Computed values

[optB88-vdW//rev-vdW-DF2] surface reaction CH₃CH₂I_ads → C₂H₅_ads + I_ads on Ir(111) with 7.8 × 10¹⁴ cm⁻² of preadsorbed CO, 1.03 nm² cell (remark: the same calculation in rev-vdW-DF2 missed its lab check on clean surfaces' barriers; the layer rearranges into a higher form than its reference, and a lower one may exist; the barrier may be too high, as the path starts above the reactants' lowest state; further bonds break past the saddle): activation barrier from the adsorbed reactant = 0.87 eV, reverse activation barrier from the separately adsorbed products = 1.52 eV
[RPBE//rev-vdW-DF2] the reaction CH3OH* → CH3* + OH* on Rh(111) precovered with 11.9 F per nm², 1.01 nm² cell (remark: not checked against measurements): reaction energy (each species adsorbed separately) = 1.48 eV
[r²SCAN] H interstitial near the a-Al₂O₃/β-Ga₂O₃(-201) interface, 4.3 Å into the β-Ga2O3 from interface 1, bonded to 1 O at charge +1, bonded to 2 Ga at charge -1 (remark: one site in one model; one charge is only metastable; the same calculation in HSE06 missed its lab check): transition level above valence band of β-Ga2O3 (+1/-1) = 3.43 eV
[r²SCAN+rVV10] W/o-Hf₀.₅Zr₀.₅O₂/W stack in short circuit ((001)-oriented Pca2_1 film, (110)-oriented metal), 8 cation planes thick, ordered alloy, bcc W strained to fit the film, abrupt single-domain model, polarization counted from cubic fluorite, with Ti in place of all the outermost cations at its top interface, polarized toward the top interface (remark: not checked against measurements): out-of-plane electric field in the film (negative if it opposes the polarization) = 3.4 MV/cm